r²SCAN with HSE06 band edges predicts that the Zn interstitial in B-tantalum pentoxide (space group No. 15) (remark: a lower state may be missing; a further charge may be stable) has a highest stable charge of 2 e and a lowest stable charge of 1 e.

DD-RSH-CAM predicts that interstitial Cu in Dy2O3 (space group Ia-3) (remark: a lower state may be missing; the carriers may be the host's own; a further charge may be stable; this method missed its lab check) has a highest stable charge of 3 e.